Simulation summary

bare RuAl(110) surface, surface Ru atom (bonded to 6 Al and 4 Ru, and to F of the adsorbate; level with the adsorbate-free surface's top heavy atom) beside intact adsorbed TiF4, coverage 1.00 per nm²
functional: PBEsol ΔSCF on r2SCAN+rVV10 geometries
remark: its lab check passed, but had no case like this; its calibration, in a metal, may not carry over
Ru 3d5/2 binding energy (referenced to the Fermi level, calibrated to one measured line): 278.72 eV

clean Ru(0001), surface Ru atom (bonded to 9 Ru, and to W of the adsorbate; 0.1 Å above the adsorbate-free surface's top heavy atom; one of 2 alike) beside the adsorbed product of the step WF4* → WF3* + F* (earlier: WF6 dissociates at its bond to F, then the fragment gives F to the face), coverage 0.99 per nm²
functional: r2SCAN ΔSCF on r2SCAN+rVV10 geometries
remark: its lab check passed, but had no case like this; the product may have lower forms
Ru 3d5/2 binding energy (referenced to the Fermi level, calibrated to one measured line): 279.71 eV
Ru 3d5/2 BE shift from the substrate signal: -0.29 eV
initial-state component of the Ru 3d5/2 binding energy shift with respect to the substrate line: -0.40 eV
final-state contribution to the Ru 3d5/2 core-level shift relative to the substrate peak: 0.11 eV